Computed values

compound	system	theory	remark	initial-state O 1s binding-energy shift (relative to its element's mean in the defect-free film) [eV]	initial-state O 1s binding-energy shift (relative to the same atom without the defect) [eV]
a-InGaZnO4 (low density, 5.53 g/cc)	O atom (bonded to 3 In and 1 Zn; 2.97 Å from the defect) at an O vacancy (charge 0; the missing O was bonded to 1 In, 1 Ga and 1 Zn; nearest metals Ga at 1.6 Å, In at 1.8 Å, Zn at 1.9 Å, Zn at 3.1 Å and Zn at 3.1 Å)	DFT (r2SCAN)	not checked against measurements; a learned potential made the glass; includes a lasting rearrangement of the glass; with the core hole its sign may differ	-0.21	-0.15